Compound  Space group  System  Method  Remark  Result
CuZr<sub>2</sub>  #12  (010)-plane biaxial strain: -1.2%  EAM (force field)  -  strain energy 2.654 meV/atom; direction-averaged in-plane stress σ<sub>ip</sub> (positive for tension) -1.156 GPa
MgFeO2  R-3m  +1% uniaxial strain along [1-100]  PET-OMat-S (machine-learned potential)  -  strain energy 0.097 meV/atom; uniaxial stress (+ tensile, − compressive) 1.222 GPa
Mg<sub>3</sub>ZnO<sub>4</sub>  #123  uniaxially strained by -2.4% along [001]  vdW-DF-cx  -  strain energy 4.498 meV/atom; uniaxial stress (+ tensile, − compressive) -6.540 GPa
Co<sub>3</sub>Ni<sub>2</sub>Si<sub>10</sub>  #12  uniaxially strained by +2% along [001]  PET-OMat-S (machine-learned potential)  -  strain energy 2.418 meV/atom; uniaxial stress (+ tensile, − compressive) 2.899 GPa
GaAl2P2As  Imm2  +3% shear strain between [001] and [100]  CHGNet 0.3.0+D3(BJ) (machine-learned potential)  -  strain energy 0.926 meV/atom; shear stress 0.355 GPa
TiO<sub>2</sub>  #62  (010)-plane biaxial strain: +1%  PET-OMAD-S (machine-learned potential)  -  strain energy 2.421 meV/atom; direction-averaged in-plane stress σ<sub>ip</sub> (positive for tension) 2.070 GPa
GaAl2Sb2As  Imm2  +1% biaxial strain in the (001) plane  GGA-PBE  -  strain energy 1.337 meV/atom; direction-averaged in-plane stress σ<sub>ip</sub> (positive for tension) 0.825 GPa
wolframite-type MgWO<sub>4</sub>  #13  ε<sub>biax</sub> = +1.6% in the (100) plane, all other strains zero  AM05  -  strain energy 5.617 meV/atom; direction-averaged in-plane stress σ<sub>ip</sub> (positive for tension) 4.811 GPa
sinoite (Si<sub>2</sub>N<sub>2</sub>O)  -  uniaxially strained by +1% along [001]  PET-OMAD-S+D3(BJ) (machine-learned potential)  -  strain energy 1.021 meV/atom; uniaxial stress (+ tensile, − compressive) 2.799 GPa
zinc-blende InSb  F-43m  +2% uniaxial strain along [001], other dimensions held  PBE+D3(BJ)  -  strain energy 2.477 meV/atom; uniaxial stress (+ tensile, − compressive) 1.149 GPa
In4Al2P3As3  Pmm2  -2% biaxial strain in the (001) plane  GGA-PBEsol  -  strain energy 5.978 meV/atom; direction-averaged in-plane stress σ<sub>ip</sub> (positive for tension) -1.950 GPa
Li<sub>2</sub>TaNbO<sub>6</sub>  #146  uniaxially strained by -2% along [0001]  optB88-vdW  -  strain energy 2.727 meV/atom; uniaxial stress (+ tensile, − compressive) -4.029 GPa
Ti3Ta2Al11  P4mm  +3.6% uniaxial strain along [100]  PET-OMAD-S (machine-learned potential)  -  strain energy 8.386 meV/atom; uniaxial stress (+ tensile, − compressive) 4.775 GPa
MgCd<sub>2</sub>STe<sub>2</sub>  #44  (100)-plane biaxial strain: +2%  GGA-PBE  -  strain energy 4.584 meV/atom; direction-averaged in-plane stress σ<sub>ip</sub> (positive for tension) 1.250 GPa
In2PAs  Pm  +1% biaxial strain in the (001) plane, other dimensions held  SevenNet-l3i5 (machine-learned potential)  -  strain energy 2.121 meV/atom; direction-averaged in-plane stress σ<sub>ip</sub> (positive for tension) 1.181 GPa
In3GaSe4  P3m1  +2% biaxial strain in the (0001) plane  PBE+D3(BJ)  -  strain energy 5.214 meV/atom; direction-averaged in-plane stress σ<sub>ip</sub> (positive for tension) 1.428 GPa
defect chalcopyrite HgGa<sub>2</sub>S<sub>4</sub>  #82  uniaxially strained by +1% along [001]  CHGNet 0.3.0 (machine-learned potential)  -  strain energy 0.090 meV/atom; uniaxial stress (+ tensile, − compressive) 0.143 GPa
CuCo2CrO4  C2/m  +0.5% biaxial strain in the (001) plane  PET-OMat-S (machine-learned potential)  -  strain energy 0.405 meV/atom; direction-averaged in-plane stress σ<sub>ip</sub> (positive for tension) 1.352 GPa
Sr3Zr3In2N2  P-4m2  +2.4% biaxial strain in the (001) plane  PET-OMat-S (machine-learned potential)  -  strain energy 10.34 meV/atom; direction-averaged in-plane stress σ<sub>ip</sub> (positive for tension) 2.890 GPa
PdPTe  #8  +2% strain along the [100] axis, no transverse cell relaxation  MACE-MPA-0 (machine-learned potential)  doubtful: it relaxed to a cell whose proportions differ from the given one's by over 8%  strain energy 2.059 meV/atom; uniaxial stress (+ tensile, − compressive) 1.444 GPa
Pb4SSeTe2  #25  biaxially strained by +1.6% in the (010) plane  PET-OMAD-S (machine-learned potential)  -  strain energy 5.784 meV/atom; direction-averaged in-plane stress σ<sub>ip</sub> (positive for tension) 1.768 GPa
Ti<sub>3</sub>Co<sub>3</sub>Ge<sub>2</sub>Si  #189  (0001)-plane biaxial strain: -1.5%  MACE-MPA-0 (machine-learned potential)  -  strain energy 2.938 meV/atom; direction-averaged in-plane stress σ<sub>ip</sub> (positive for tension) -2.525 GPa
In<sub>3</sub>AlN<sub>4</sub>  #160  (0001)-plane biaxial strain: +0.8%  CHGNet 0.3.0+D3(BJ) (machine-learned potential)  -  strain energy 1.078 meV/atom; direction-averaged in-plane stress σ<sub>ip</sub> (positive for tension) 1.308 GPa
Pt<sub>3</sub>In<sub>5</sub>Al  #156  -1.5% strain along the [0001] axis, no transverse cell relaxation  GGA-PBEsol  doubtful  strain energy 2.586 meV/atom